Computed values

- otherwise H-terminated Si(001)-(2×1), reaction SbH3(g) → SbH2* + H* (dissociative adsorption) at the two atoms of one dimer (bare Si and bare Si), 2.36 nm² slab cell: transition-state theory on HSE06-D3(BJ)//r2SCAN+rVV10 with a ωB97M-V cluster correction (remark: r2SCAN+rVV10 missed its lab check on barriers) log10 of the rate of crossing the barrier in s⁻¹ (from the gas at 1 Torr, per free site, 400 °C) 4.2, log10 of the rate of crossing the barrier in s⁻¹ (from the gas at 1 Torr, per free site, 600 °C) 3.9, log10 of the rate of crossing the barrier in s⁻¹ (from the gas at 1 Torr, per free site, 800 °C) 3.8, log10 of the rate of crossing the barrier in s⁻¹ (from the gas at 1 Torr, per free site, 1000 °C) 3.7, log10 of the rate constant of crossing the barrier in s⁻¹ (from the adsorbed state, 400 °C) 8.7, log10 of the rate constant of crossing the barrier in s⁻¹ (from the adsorbed state, 600 °C) 9.7
- grain-boundary O in fcc Cu, S11 (332)[1-10] symmetric tilt boundary, 1 solute atom per 1.20 nm²: r2SCAN meta-GGA (remark: not checked against measurements) free-surface segregation energy from an interstitial site in bulk Cu (negative if bound) (solute at its most stable site on either fracture surface) -2.16 eV
- the reaction Ni(CH3NC(CH3)NCH2)(Me-amd)* → Ni(Me-amd)* + CH3NC(CH3)NCH2* on Ni-terminated δ-Ni2Si(100) (axes b < a < c), Me-amd: N,N'-dimethylacetamidinate: RPBE//rev-vdW-DF2 (remark: this method puts whole depositions too far uphill) reaction energy (each species adsorbed separately) -0.48 eV
- MgO in the rock-salt structure with Be occupying 2 of the 16 Mg sites in the cell, one quasi-random cell, (001) film at -2% biaxial strain, space group P1, pseudocubic axes a ≤ b, single domain at 0 K and fixed strain: DFT-LDA (remark: the same calculation in r2SCAN+rVV10 missed its lab check; r2SCAN+rVV10 misses the rise in permittivity seen in real (Be,Mg)O films) mean static permittivity 10.2, static permittivity normal to the film 11.4, static permittivity along a 8.87, static permittivity along b 10.5, static permittivity along c 11.4
- N at the coincidence interface of Ru(0001) with N-terminated TiN(111), interfacial solute density of one atom per 1.01 nm², 16:13 surface cells in coincidence at 13.9°, TiN side strained by 0.3% and 0.3%: GGA-PBEsol (remark: the same calculation in r2SCAN missed its lab check; an idealized interface, with no sites tried inside the TiN) Rice-Wang change in the work of separation per solute atom (negative if embrittling) (solute on the TiN fracture surface) -1.05 eV
- unsupported (011) nanosheet comprising 8 cationic layers of m-Hf0.5Zr0.5O2 (P21/c), alternating Hf/Zr layers, NH substituted for O at 1 site(s) per 38 Å² cell on each side: r2SCAN on r2SCAN+rVV10 geometries (remark: not checked against measurements; sensitive to the arrangement of H) magnitude of the difference between its faces' vacuum levels 0.04 eV
- scandium trialuminide [Pm-3m], free-standing (111) slab, 1.89 nm thick,, 8-atomic-layer slab, ordered H adsorption on the top side at a coverage of 3.5 × 10¹⁴ atoms/cm²: PBEsol on rescaled r2SCAN geometries density of states at the Fermi level (per atom of the conductor) 0.334 states/(eV atom)
- interstitial N at the coincidence interface of Al3Sc(111) with Ru(0001), one solute atom per 0.87 nm², matched at 3:13 surface cells, rotated by 16.1°, Ru strained by 2.7% and 2.7%: RPBE (remark: not checked against measurements; an idealized interface, with no sites tried inside the Ru) segregation energy from an interstitial site in bulk Al3Sc (negative if bound) (most stable site) -0.59 eV